Simulation summary

A sheet of TaS2 [R-3m] (2 layers) was studied in LDA+SOC, where its density of states within about 0.2 eV of the Fermi level equals 0.515 states/eV per atom.
Within DFT-PBE, the (100) facet of monoclinic ordered W0.5Mo0.5Si2 [C2/m, No. 12] (7.8 Å thick film) is found to have a density of states within about 0.2 eV of the Fermi level of 0.514 states/eV per atom.
A slab model of the (111) surface of tungsten (W) (with a thickness of about 7 Å) was studied in optB86b-vdW, where its density of states within about 0.2 eV of the Fermi level equals 0.953 states/eV per atom.
Within DFT (LDA), the (001) facet of cubic germanium antimonide (GeSb) [Fm-3m, No. 225] (11.4 Å thick film) is found to have a density of states within about 0.2 eV of the Fermi level of 0.458 states/eV per atom.
Within DFT-r2SCAN, the (11-20) facet of rhombohedral YTaC2 [R-3m, No. 166] (9.7 Å thick film) is found to have a density of states within about 0.2 eV of the Fermi level of 0.156 states/eV per atom.
The (110) facet of B2 IrAl [Pm-3m, No. 221] (6.3 Å thick film) was studied in DFT-PBE, where its density of states within about 0.2 eV of the Fermi level equals 0.502 states/eV per atom.
Within DFT-PBEsol, the (100) facet of monoclinic NiPdSi2 [P2_1, No. 4] (13.5 Å thick film) is found to have a density of states within about 0.2 eV of the Fermi level of 0.350 states/eV per atom.
Within vdW-DF-cx, the (010) surface of Si3CSn2 [Imm2] (17.7 Å film) is found to have a density of states within about 0.2 eV of the Fermi level of 0.224 states/eV per atom.
Within revPBE, a slab model of the (110) surface of MoNi (~11 Å slab cut parallel to the {100} planes of the cubic parent structure) is found to have a density of states within about 0.2 eV of the Fermi level of 1.014 states/eV per atom.
cubic CoFe [Pm-3m, No. 221] was studied in revPBE, where its density of states within about 0.2 eV of the Fermi level equals 0.801 states/eV per atom, its spin polarisation near the Fermi level equals -69.77 % and its largest spin moment on one atom equals 2.593 μB. As measured, it has an ordered moment of 2.9 μB (for Fe).
The (110) facet of tetragonal RuCoSi2 [P4/mmm, No. 123] (4.1 Å thick film) was studied in DFT-PBE, where its density of states within about 0.2 eV of the Fermi level equals 0.757 states/eV per atom.
tetragonal HfCd [P4/nmm, No. 129] was studied in WC, where its density of states within about 0.2 eV of the Fermi level equals 0.581 states/eV per atom.